| Crystal | System | Functional | Remark | Transition-state level, with the zero of energy at the separated reactants [eV] | Energy barrier with respect to the adsorbed state [eV] | ΔEr for forming the adsorbed products from the non-interacting reactants [eV] | net reaction energy with reactants and products at infinite separation [eV] |
|---|---|---|---|---|---|---|---|
| amorphous HfO2 with 6.7 OH/nm² | reaction [C7H17NO2Si]H* + Hf(NMe2)4 → [C7H17NO2Si]Hf(NMe2)3* + HNMe2 (Hf(NMe2)4 = tetrakis(dimethylamido)hafnium) at a full inhibitor layer of (3-aminopropyl)triethoxysilane (bound by APTES + H* → SiC7H18NO2* + C2H6O; 1.7 per nm²), less one molecule per cell,, 1.19 nm² cell | optB88-vdW//r2SCAN+rVV10 | not checked against measurements; one patch of a glass that a learned potential made; the reference layer relaxed to a lower form | 0.07 | 1.70 | -0.76 | -0.18 |